Computed values

Crystal & Space group & System & Theory & Density of states within about 0.4 eV of the Fermi level [states/eV per atom] \\
\hline
Ba$_2$CuO$_3$ & Immm, orthorhombic & - & r2SCAN+D3(BJ)-ATM & 0.124 \\
CaLa$_3$Pt$_8$ & R3m, rhombohedral & neutral Pt vacancy (V$_\text{Pt}$) (site 2 of 4), 48 atoms per supercell & DFT (PBEsol) & 0.532 \\